{"compound": "cubic perovskite HfSnO₃", "method": "LAK", "electron effective mass [m_e]": 0.28}